## InB2NSb2 (space group Cm)
r2SCAN meta-GGA results
volume: 18.9 Å³/atom

## ordered Ga0.25Al0.75N (space group R3m, No. 160)
PET-OMat-S (machine-learned potential) results
bulk modulus: 185 GPa

## ZnSnF6 (zinc hexafluorostannate) (space group R-3, No. 148)
BLYP results
shear modulus (Hill average): 22.73 GPa
Young's modulus (Hill average): 57.13 GPa
elastic constant C11: 61.23 GPa
elastic constant C12: 15.35 GPa
elastic constant C13: 33.93 GPa

## Sc4P3S (space group Cmmm, No. 65), -1.6% biaxial strain in the (100) plane
r²SCAN+D3(BJ)-ATM results
volume: 17.9 Å³/atom